{"compound": "CsMg₄P₂As", "space_group": "P4/mmm, tetragonal", "method": "DFT-r2SCAN", "electron effective mass m* [m0]": 0.36}
{"compound": "ordered Zn₀.₅Cd₀.₅AlI₄", "space_group": "P1, triclinic", "method": "r2SCAN+D3(BJ)-ATM", "electron effective mass m* [m0]": 0.62}